Simulation summary

Ba4GeBr4 (space group P-43m) / SCAN / volume per atom 47.5 Å3/atom
NaAsNF (space group R3m) / PET-MAD-S 1.6 (machine-learned potential) / elastic tensor component C44 33.23 GPa / ν (Hill average) 0.313 / longitudinal wave velocity of the polycrystalline aggregate 5.102 km s⁻¹ / shear sound speed (polycrystalline) 2.663 km s⁻¹ / Debye temperature from elastic wave velocities 378.7 K
Ta6CN2 (space group P312), +1.6% biaxial strain in the (10-10) plane, other dimensions held / r2SCAN / electronic DOS in a window of about ±0.2 eV centered on the Fermi energy 0.296 states/eV per atom / ΔE vs. the undeformed cell 14.41 meV atom⁻¹ / average in-plane stress (tensile positive) 10.40 GPa
GeSiO4 (space group P21), at 4 GPa / GLLB-SC (remark: doubtful) / directional harmonic mean hole mass ⟨1/mh*⟩⁻¹ 3.439 m₀
modified-fluorite ruthenia / PBE / electronic DOS in a window of about ±0.4 eV centered on the Fermi energy 0.498 states/eV per atom
MoWSe2Te2 (space group P-6m2) / rev-vdW-DF2 (remark: doubtful) / conduction-band effective mass 0.47 m₀
Ga2BaH2 (space group P-3m1), +1.5% uniaxial strain along [0001] / PBEsol / electronic DOS in a window of about ±0.2 eV centered on the Fermi energy 0.063 states/eV per atom / ΔE vs. the undeformed cell 0.385 meV atom⁻¹ / uniaxial stress σ (positive in tension) 0.732 GPa
Sn3Ge3N8 (space group R-3m) / MS2 / conduction-band effective mass 0.13 m₀